Computed values

hexagonal MoO4Ta (P-6m2) / rev-vdW-DF2 / density of states within about 0.2 eV of the Fermi level: 0.489 states/eV per atom
AgAuO (Cmme), +2.4% uniaxial strain along [100], other dimensions held / DFT-PBEsol / calculated band gap: 0.42 eV
rhombohedral Al2LaO6Y (R32), uniaxial [11-20] strain of +3.6%, laterally clamped / vdW-DF-cx (remark: doubtful: the cells may differ in a second way, such as a distortion that only some of them made, so their differences needn't come from the stated change) / hole mass (harmonic mean over directions): 1.058 m_e
CdZn3Se3Te (Cm), -2.4% uniaxial strain along [010] / HSE06@PBE / calculated band gap: 1.06 eV